crystal	space group	system	method	remark	result	experiment
TaGe	F-43m	-	GGA-PBE	-	mean density of states in a window of roughly ±0.2 eV centred on E_F 0.846 states/eV per atom; Fermi velocity averaged over the Fermi surface 3.674 10⁵ m/s	-
IrPtAgAl	P4mm	at the lattice parameters of CoPtAgAl	WC	-	mean density of states in a window of roughly ±0.2 eV centred on E_F 0.545 states/eV per atom; Fermi velocity averaged over the Fermi surface 5.098 10⁵ m/s	-
GaPb2BiO6	Fm-3m	at the lattice parameters of ScPb2BiO6	BLYP	doubtful	mean density of states in a window of roughly ±0.2 eV centred on E_F 0.165 states/eV per atom	-
Ga2Al2N3As	P3m1	under +1.2% shear between [0001] and [1-100]	GGA-PBE	doubtful: the average over energy may be far from the value at the Fermi level itself, and can even change the other way	mean density of states in a window of roughly ±0.2 eV centred on E_F 0.111 states/eV per atom	-
EuGe2-type CaSi2	-	-	GGA-PBEsol	-	mean density of states in a window of roughly ±0.2 eV centred on E_F 0.199 states/eV per atom; Fermi velocity averaged over the Fermi surface 6.477 10⁵ m/s	-
δ′-NbN	P63/mmc	at 5 GPa	vdW-DF-cx	-	mean density of states in a window of roughly ±0.2 eV centred on E_F 0.198 states/eV per atom; Fermi velocity averaged over the Fermi surface 4.694 10⁵ m/s	-
ScGeInTe4	-	sheet	r2SCAN meta-GGA	-	mean density of states in a window of roughly ±0.2 eV centred on E_F 0.358 states/eV per atom	-
Mn4InAlC2	P-6m2	on the lattice of Ti4InAlC2	r2SCAN meta-GGA	-	mean density of states in a window of roughly ±0.2 eV centred on E_F 0.435 states/eV per atom; spin polarization around the Fermi energy -24.21 %; maximum local spin moment 3.107 Bohr magnetons	-
Mn	Fm-3m	-	DFT-LDA	-	mean density of states in a window of roughly ±0.2 eV centred on E_F 1.418 states/eV per atom; Fermi velocity averaged over the Fermi surface 4.285 10⁵ m/s; arithmetic mean of the Voigt and Reuss shear moduli 147.4 GPa; Hill-averaged Young's modulus 385.1 GPa; C11 458.8 GPa; C12 268.1 GPa	Mn (I-43m): Young's modulus 197.7 GPa (polycrystal, 298 K); Mn (α, complex cubic, I-43m): shear modulus 77.6 GPa
Au3As	Pm-3m	-	GGA-PBEsol	-	mean density of states in a window of roughly ±0.2 eV centred on E_F 0.349 states/eV per atom	-
Au3Ge	Fm-3m	under an applied pressure of 5 GPa	GGA-PBEsol	-	mean density of states in a window of roughly ±0.2 eV centred on E_F 0.175 states/eV per atom; Fermi velocity averaged over the Fermi surface 12.13 10⁵ m/s	-
Ag7Mg	P-6m2	at the lattice parameters of Li7Mg	RPBE	-	mean density of states in a window of roughly ±0.2 eV centred on E_F 0.345 states/eV per atom	-
L12 PdCu3	Pm-3m	-	revPBE	-	mean density of states in a window of roughly ±0.2 eV centred on E_F 0.376 states/eV per atom; Fermi velocity averaged over the Fermi surface 6.994 10⁵ m/s	-
GaAlBi2	P3m1	-1.5% uniaxial strain parallel to [0001]	r2SCAN+D3(BJ)	-	mean density of states in a window of roughly ±0.2 eV centred on E_F 0.021 states/eV per atom	-
Pd3Ni3Zn2N2	P4mm	-	AM05	-	mean density of states in a window of roughly ±0.2 eV centred on E_F 0.606 states/eV per atom	-
EuPdCdZn	F-43m	-	GGA-PBEsol	-	mean density of states in a window of roughly ±0.2 eV centred on E_F 1.278 states/eV per atom; Fermi velocity averaged over the Fermi surface 2.741 10⁵ m/s; spin polarization around the Fermi energy 56.07 %; maximum local spin moment 6.471 Bohr magnetons	-
WCrB8	C2/m	(010) in-plane biaxial strain of +2.4%, no out-of-plane cell relaxation	GGA-PBEsol	-	mean density of states in a window of roughly ±0.2 eV centred on E_F 0.110 states/eV per atom; strain-induced change in total energy 23.03 meV per atom; mean in-plane stress (negative in compression) 18.58 GPa	-
ThAu	Cmcm	(001) in-plane biaxial strain of +1.5%, no out-of-plane cell relaxation	r2SCAN meta-GGA	-	mean density of states in a window of roughly ±0.2 eV centred on E_F 1.074 states/eV per atom; Fermi velocity averaged over the Fermi surface 3.294 10⁵ m/s; strain-induced change in total energy 7.507 meV per atom; mean in-plane stress (negative in compression) 2.961 GPa	-
gray antimony (Sb)	-	+2% uniaxial strain parallel to [11-20]	GGA-PBEsol	doubtful: the average over energy may be far from the value at the Fermi level itself, and can even change the other way	mean density of states in a window of roughly ±0.2 eV centred on E_F 0.078 states/eV per atom	-
TaWS4	P-6m2	+1% biaxial strain in the (0001) plane	rev-vdW-DF2	-	mean density of states in a window of roughly ±0.2 eV centred on E_F 0.399 states/eV per atom; strain-induced change in total energy 3.270 meV per atom; mean in-plane stress (negative in compression) 2.719 GPa	-
α-TiPd	-	+1.5% uniaxial strain parallel to [010]	revPBE	-	mean density of states in a window of roughly ±0.2 eV centred on E_F 1.272 states/eV per atom; Fermi velocity averaged over the Fermi surface 2.727 10⁵ m/s	-
rock-salt TiC	Fm-3m	-	AM05	-	mean density of states in a window of roughly ±0.2 eV centred on E_F 0.151 states/eV per atom; Fermi velocity averaged over the Fermi surface 5.610 10⁵ m/s	-
TiWO5	Amm2	(100) in-plane biaxial strain of -4.5%, no out-of-plane cell relaxation	vdW-DF	-	mean density of states in a window of roughly ±0.2 eV centred on E_F 0.105 states/eV per atom	-
AuCuPtSn	F-43m	-	DFT-LDA	-	mean density of states in a window of roughly ±0.2 eV centred on E_F 0.439 states/eV per atom; Fermi velocity averaged over the Fermi surface 8.127 10⁵ m/s	-
Li2AgBi	F-43m	+1% uniaxial strain parallel to [001]	r2SCAN meta-GGA	-	mean density of states in a window of roughly ±0.2 eV centred on E_F 0.020 states/eV per atom; strain-induced change in total energy 0.052 meV per atom; uniaxial stress (tension positive) 0.109 GPa	-
YRe2SiC	Cmcm	(001) in-plane biaxial strain of +1%	GGA-PBE	-	mean density of states in a window of roughly ±0.2 eV centred on E_F 0.458 states/eV per atom; strain-induced change in total energy 2.737 meV per atom; mean in-plane stress (negative in compression) 2.905 GPa	-
Pt2GeSi	Pmc21	-	GGA-PBE	-	mean density of states in a window of roughly ±0.2 eV centred on E_F 0.232 states/eV per atom	-
Ni2Al	P-3m1	(11-20) in-plane biaxial strain of +1%	vdW-DF-C09	-	mean density of states in a window of roughly ±0.2 eV centred on E_F 0.528 states/eV per atom	-
SrAg2ZrSn2	R3m	(0001) in-plane biaxial strain of -1.6%	WC	-	mean density of states in a window of roughly ±0.2 eV centred on E_F 0.204 states/eV per atom	-
fluorite-type LaH2	Fm-3m	-	rev-vdW-DF2	-	mean density of states in a window of roughly ±0.2 eV centred on E_F 0.292 states/eV per atom; Fermi velocity averaged over the Fermi surface 5.498 10⁵ m/s	-
PbNi2O3	Cmmm	under an applied pressure of 6 GPa	DFT-LDA	-	mean density of states in a window of roughly ±0.2 eV centred on E_F 0.686 states/eV per atom; spin polarization around the Fermi energy -19.21 %; maximum local spin moment 0.156 Bohr magnetons	-
TiOCl	Pmmn	(001) in-plane biaxial strain of +3%	r2SCAN+D3(BJ)	-	mean density of states in a window of roughly ±0.2 eV centred on E_F 0.528 states/eV per atom	-